Compound & Symmetry & Theory & Remark & Result \\
\hline
monoclinic CuAlBr$_{4}$ & C2 & DFT-PBEsol & - & median of the energy distribution of optical transitions 7.691 eV \\
orthorhombic Zn$_{3}$TeSe$_{2}$ & I2$_{1}$2$_{1}$2$_{1}$ & DFT (LDA) & - & median of the energy distribution of optical transitions 3.928 eV \\
rhombohedral Sr$_{3}$Ta$_{2}$O$_{8}$ & R-3m & DD-RSH-CAM & - & median of the energy distribution of optical transitions 12.08 eV \\
orthorhombic FeRuAl$_{6}$ & Pmn2$_{1}$ & r2SCAN-L & - & median of the energy distribution of optical transitions 2.753 eV \\
trigonal ScInCr$_{2}$O$_{8}$ & P-3m1 & SCAN & - & median of the energy distribution of optical transitions 5.278 eV \\
AlInGa2O6 & P31 & DFT (r2SCAN) & - & median of the energy distribution of optical transitions 10.27 eV; E$_{mix}$ (ref. InGaO$_{3}$ and AlGaO$_{3}$, both P61) 24.20 meV per atom \\
In5P3S3 & Pmm2 & hybrid DFT (HSE06) & - & median of the energy distribution of optical transitions 5.654 eV \\
monoclinic ordered Cd$_{0.2}$Hg$_{0.2}$Mg$_{0.1}$Zn$_{0.5}$Se & Pm & DFT-PBEsol & - & median of the energy distribution of optical transitions 4.548 eV; E$_{mix}$ (ref. CdHgZn$_{3}$Se$_{5}$ and CdHgMg$_{3}$Se$_{5}$, both R3m) 3.576 meV per atom \\
monoclinic ordered Ti$_{0.5}$Zr$_{0.5}$S$_{2}$ & C2/c & LC-ωPBE & - & median of the energy distribution of optical transitions 9.864 eV \\
rhombohedral Mg$_{3}$V$_{2}$O$_{8}$ & R-3m & DFT (r2SCAN) & - & median of the energy distribution of optical transitions 7.138 eV \\
orthorhombic SrYCuSTe$_{2}$ & Cmcm & DFT (r2SCAN) & - & median of the energy distribution of optical transitions 4.621 eV \\
orthorhombic ordered CuIn$_{0.25}$Ga$_{0.25}$Al$_{0.5}$S$_{2}$ & Amm2 & hybrid DFT (HSE06) & - & median of the energy distribution of optical transitions 7.222 eV; E$_{mix}$ (ref. Cu$_{2}$InAlS$_{4}$ and Cu$_{2}$GaAlS$_{4}$, both I-42m) 5.024 meV per atom \\
monoclinic Cd$_{2}$Ta$_{2}$O$_{7}$ & C2/m & HSE06+BSE & - & median of the energy distribution of optical transitions 7.853 eV \\
rhombohedral La$_{4}$Cu$_{4}$S$_{7}$O & R3m & DFT-PBEsol & - & median of the energy distribution of optical transitions 4.435 eV \\
rhombohedral HgSiO$_{3}$ & R-3c & M08-HX & - & median of the energy distribution of optical transitions 15.53 eV \\
monoclinic MgAs$_{3}$P & Pc & evGW0@r2SCAN & - & median of the energy distribution of optical transitions 4.602 eV \\
orthorhombic MgAl$_{2}$GeN$_{4}$ & Amm2 & DFT-PBEsol & - & median of the energy distribution of optical transitions 7.491 eV \\
orthorhombic FeOs$_{3}$In$_{12}$ & Amm2 & TM & - & median of the energy distribution of optical transitions 2.516 eV \\
monoclinic La$_{2}$W$_{3}$O$_{12}$ & C2/c & DFT (r2SCAN) & - & median of the energy distribution of optical transitions 8.437 eV \\
rhombohedral TlLaIn$_{2}$Cl$_{6}$ & R3 & HSE06+BSE & doubtful & median of the energy distribution of optical transitions 5.682 eV \\
YScO4 & Cm & DFT-PBEsol & - & median of the energy distribution of optical transitions 8.108 eV \\
monoclinic ordered Sn$_{2}$HgSe$_{1.5}$Te$_{1.5}$ & Pm & hybrid DFT (HSE06) & - & median of the energy distribution of optical transitions 2.744 eV \\
monoclinic ordered In$_{0.2}$Al$_{0.6}$Ga$_{0.2}$Sb & Cm & evGW0@r2SCAN & - & median of the energy distribution of optical transitions 4.236 eV \\
Sn4Ge4SeSTe6 & Pm & revPBE0 & doubtful & median of the energy distribution of optical transitions 2.505 eV \\
B4C2SeS & I-4 & DFT-PBEsol & - & median of the energy distribution of optical transitions 6.777 eV; E$_{mix}$ (ref. B$_{2}$CS and B$_{2}$CSe, both I-42d) 14.22 meV per atom \\
KNa3H4S4 & P1 & DFT (r2SCAN) & - & median of the energy distribution of optical transitions 8.288 eV \\
cubic Ca$_{4}$H$_{7}$F & P-43m & r2SCAN0 & - & median of the energy distribution of optical transitions 9.036 eV \\
monoclinic CaSnP$_{2}$O$_{8}$ & C2/m & r2SCAN0 & - & median of the energy distribution of optical transitions 15.10 eV \\
tetragonal ordered Ti$_{2}$Pt$_{2}$Al$_{0.5}$In$_{0.5}$Sb & I-4 & hybrid DFT (HSE06) & - & median of the energy distribution of optical transitions 3.512 eV; E$_{mix}$ (ref. Ti$_{2}$Pt$_{2}$InSb and Ti$_{2}$Pt$_{2}$AlSb, both I-42d) -1.181 meV per atom \\
orthorhombic ordered Ba$_{0.5}$Sr$_{0.5}$LaCuS$_{3}$ & Amm2 & hybrid DFT (HSE06) & - & median of the energy distribution of optical transitions 6.867 eV \\
monoclinic ordered Hg$_{0.2}$Zn$_{0.8}$S$_{0.2}$Te$_{0.5}$Se$_{0.3}$ & C2 & CAM-B3LYP & - & median of the energy distribution of optical transitions 8.690 eV \\
trigonal Ba$_{3}$As$_{2}$S$_{8}$ & P-3m1 & DFT (r2SCAN) & - & median of the energy distribution of optical transitions 6.507 eV \\